First-principles data

We ran r²SCAN+DMFT at 600 K with a fixed double counting, paramagnetic on Ni$_3$PtSi$_4$ in P2$_1$/m, No. 11 and found that its paramagnet's gap by DMFT is 0.0 eV, its mass enhancement by DMFT is 1.09, its electronic heat capacity coefficient γ by DMFT, per formula unit is 4.9 mJ/(mol K²), its largest instantaneous local moment along one axis by DMFT is 0.95 μB and its paramagnet's largest lasting local moment along one axis by DMFT is 0.04 μB. When CaLa$_3$Fe$_2$Ti$_2$P$_2$N$_6$ in P4mm, No. 99 (j: 0.94, double counting: fixed, bands: pbesol, kelvin: 600) is calculated with PBEsol+DMFT at 600 K with J = 0.94 eV and a fixed double counting, paramagnetic, the paramagnet's gap by DMFT is 0.0 eV, the mass enhancement by DMFT is 1.73, the electronic heat capacity coefficient γ by DMFT, per formula unit is 22.2 mJ/(mol K²), the paramagnet's largest lasting local moment along one axis by DMFT is 0.90 μB and the largest instantaneous local moment along one axis by DMFT is 2.04 μB. We ran r²SCAN+DMFT at 600 K with a fixed double counting, paramagnetic on ThMg$_2$CrC$_2$N$_2$ in P6$_3$/mmc, No. 194 (double counting: fixed, bands: r2scan, kelvin: 600) and found that its paramagnet's gap by DMFT is 0.0 eV, its paramagnet's largest lasting local moment along one axis by DMFT is 1.05 μB and its largest instantaneous local moment along one axis by DMFT is 2.11 μB. We ran r²SCAN+DMFT at 600 K with a fixed double counting, paramagnetic on ZrCoRhIn in F$\bar{4}$3m, No. 216 (double counting: fixed, bands: r2scan, kelvin: 600) and found that its paramagnet's gap by DMFT is 0.0 eV, its paramagnet's largest lasting local moment along one axis by DMFT is 0.71 μB and its largest instantaneous local moment along one axis by DMFT is 1.52 μB. We ran PBEsol+DMFT at 600 K, paramagnetic on KSr$_2$RuNb$_2$O$_9$ in P2/m, No. 10 (double counting: following, bands: pbesol, kelvin: 600) and found that its paramagnet's gap by DMFT is 0.0 eV, its paramagnet's largest lasting local moment along one axis by DMFT is 0.48 μB and its largest instantaneous local moment along one axis by DMFT is 1.38 μB. When ZrNb$_3$Fe$_8$ in P3m1, No. 156 (double counting: fixed, bands: r2scan, kelvin: 600) is calculated with r²SCAN+DMFT at 600 K with a fixed double counting, paramagnetic, the paramagnet's gap by DMFT is 0.0 eV, the paramagnet's largest lasting local moment along one axis by DMFT is 0.48 μB and the largest instantaneous local moment along one axis by DMFT is 1.84 μB. We ran r²SCAN+DMFT at 600 K with a fixed double counting, paramagnetic on CaLa2Fe3Ru3Ge6 in I-4m2 (double counting: fixed, bands: r2scan, kelvin: 600) and found that its paramagnet's gap by DMFT is 0.0 eV. When NdTcAsO in P4/nmm, No. 129 (double counting: fixed, kelvin: 600) is calculated with PBEsol+DMFT at 600 K with a fixed double counting, paramagnetic (remark: 4f levels left out; 4f moments left out), the paramagnet's gap by DMFT is 0.0 eV, the mass enhancement by DMFT is 1.30, the electronic heat capacity coefficient γ by DMFT, per formula unit is 5.4 mJ/(mol K²), the paramagnet's largest lasting local moment along one axis by DMFT is 0.30 μB and the largest instantaneous local moment along one axis by DMFT is 1.75 μB. We ran r²SCAN+DMFT at 600 K with a fixed double counting, paramagnetic on GeMn3Nb3SiZn in P-6 (double counting: fixed, bands: r2scan, kelvin: 600) and found that its paramagnet's gap by DMFT is 0.0 eV and its largest instantaneous local moment along one axis by DMFT is 2.30 μB. We ran r²SCAN+DMFT at 600 K with a fixed double counting, paramagnetic on CoNi$_2$B$_3$ in Cmcm, No. 63 (double counting: fixed, bands: r2scan, kelvin: 600) and found that its paramagnet's gap by DMFT is 0.0 eV, its mass enhancement by DMFT is 1.25, its electronic heat capacity coefficient γ by DMFT, per formula unit is 6.3 mJ/(mol K²), its paramagnet's largest lasting local moment along one axis by DMFT is 0.13 μB and its largest instantaneous local moment along one axis by DMFT is 1.39 μB. When LaFeGeSi in Cmcm, No. 63 (double counting: fixed, bands: r2scan, kelvin: 600) is calculated with r²SCAN+DMFT at 600 K with a fixed double counting, paramagnetic, the paramagnet's gap by DMFT is 0.0 eV, the paramagnet's largest lasting local moment along one axis by DMFT is 1.49 μB and the largest instantaneous local moment along one axis by DMFT is 2.22 μB. We ran r²SCAN+DMFT at 600 K with a fixed double counting, paramagnetic on Fe$_4$CoAl$_5$ in P4/m, No. 83 (double counting: fixed, bands: r2scan, kelvin: 600) and found that its paramagnet's gap by DMFT is 0.0 eV, its paramagnet's largest lasting local moment along one axis by DMFT is 0.87 μB and its largest instantaneous local moment along one axis by DMFT is 1.79 μB. When VPd$_2$ in C2/c, No. 15 (double counting: fixed, bands: pbesol, kelvin: 600) is calculated with PBEsol+DMFT at 600 K with a fixed double counting, paramagnetic, the paramagnet's gap by DMFT is 0.0 eV, the mass enhancement by DMFT is 1.70, the electronic heat capacity coefficient γ by DMFT, per formula unit is 12.3 mJ/(mol K²), the paramagnet's largest lasting local moment along one axis by DMFT is 1.00 μB and the largest instantaneous local moment along one axis by DMFT is 2.21 μB. We ran r²SCAN+DMFT at 600 K with a fixed double counting, paramagnetic on Fe$_2$PdSb$_6$ in P2$_1$/c, No. 14 (double counting: fixed, bands: r2scan, kelvin: 600) and found that its paramagnet's gap by DMFT is 0.0 eV, its paramagnet's largest lasting local moment along one axis by DMFT is 0.45 μB and its largest instantaneous local moment along one axis by DMFT is 1.72 μB. When Nb$_6$Mn$_6$Si$_4$BAs in P$\bar{6}$2m, No. 189 (double counting: fixed, bands: r2scan, kelvin: 600) is calculated with r²SCAN+DMFT at 600 K with a fixed double counting, paramagnetic, the paramagnet's gap by DMFT is 0.0 eV, the paramagnet's largest lasting local moment along one axis by DMFT is 0.73 μB and the largest instantaneous local moment along one axis by DMFT is 2.13 μB. We ran PBEsol+DMFT at 600 K with a fixed double counting, paramagnetic on V$_9$InSn$_2$ in P4/mmm, No. 123 and found that its paramagnet's gap by DMFT is 0.0 eV, its mass enhancement by DMFT is 1.38, its electronic heat capacity coefficient γ by DMFT, per formula unit is 40.3 mJ/(mol K²), its largest instantaneous local moment along one axis by DMFT is 2.01 μB and its paramagnet's largest lasting local moment along one axis by DMFT is 0.44 μB.